compound, space group, system, method, remark, result
MgAgSb, F-43m, r2SCAN structure, r2SCAN, "without dispersion, so weakly bound layers or chains may lie too far apart", "resistivity–mean free path product, constant-λ approximation 53.4 ×10⁻¹⁶ Ω m²"
polar orthorhombic (Pca21) Hf0.5Zr0.5O2 with Si on 6.25% of the cation sites, -, "stress-free, one quasi-random Hf15Zr15Si2O64 cell, uniform polarization reversal through the tetragonal structure", PBEsol, not checked against measurements; the tetragonal structure is distorted, "activation barrier for ferroelectric switching 19.9 meV per formula unit; energy difference between the reversed and initial states at fixed dopant positions 3.6 meV per formula unit; ½ΔP on switching, c-axis component 43.1 μC/cm2"
amorphous SiO₂ film surface with an areal OH density of 4.1/nm², -, "reaction C3H9OSi* + H* → C3H10OSi at a full inhibitor layer of hexamethyldisilazane (bound by SiMe3(NHSiMe3) + H* → SiC3H9* + SiC3H11N; 2.8 per nm²), 1.45 nm² cell", transition-state theory on ωB97M-V//r2SCAN+rVV10, r2SCAN+rVV10 missed its lab check on layers' densities and losses; a lower path may exist; an unconfirmed saddle; one patch of a glass that a learned potential made; the loss may only thin the layer; the slab has a lower form; with estimated vibrations, "log10 of the net rate per site in s⁻¹ at 150 °C, ignoring competing reactions -5.7; log10 of the net rate per site in s⁻¹ at 250 °C, ignoring competing reactions -1.7; log10 of the net rate per site in s⁻¹ at 350 °C, ignoring competing reactions 0.8; log10 of the net rate per site in s⁻¹ at 450 °C, ignoring competing reactions 2.6"
clean molybdenum (110) surface, -, "reaction MoOCl4 → MoOCl3* + Cl* at a full inhibitor layer of butanal (bound by butanal → C4H7O* + ½ H2; 5.9 per nm²), less one molecule per cell,, 1.54 nm² cell", optB88-vdW//r2SCAN+rVV10, "not checked against measurements; from a constrained structure, not a true saddle; the top may be a constrained point on the way into the layer", apparent activation energy relative to the separated reactants -1.07 eV